N₂H₄* → NH₂NH* + H* on Ru(101̄5) with 2.2 trimethylenemethane units per nm² preadsorbed, 1.35 nm² cell, tmm: trimethylenemethane
functional: r2SCAN+rVV10//rev-vdW-DF2
remark: the same calculation in rev-vdW-DF2 missed its lab check on clean surfaces' barriers; the layer has a lower arrangement that the search missed; counts from the reactant's rearranged layer; the search may have missed a lower arrangement of the layer
energy of the transition state less that on the clean surface, both relative to the gas: 0.18 eV

splitting of surface-bound Ta(CH₃)₃Cl₂ into adsorbed Ta(CH₃)₃Cl and one chlorine adatom on the silicon-terminated (101̄2) face of TaSi₂ precovered with 6.5 iodine atoms per square nanometer, in-plane cell area 1.53 nm²
functional: r2SCAN+rVV10//rev-vdW-DF2
remark: the same calculation in rev-vdW-DF2 missed its lab check on clean surfaces' barriers; the saddle has no imaginary mode on a rigid slab; the surface itself rearranges; the layer rearranges into a higher form than its reference, and a lower one may exist; the search may have missed a lower arrangement of the layer; the saddle is mainly another motion than the bond's breaking; it binds differently on the clean surface
energy of the transition state less that on the clean surface, both relative to the gas: 2.20 eV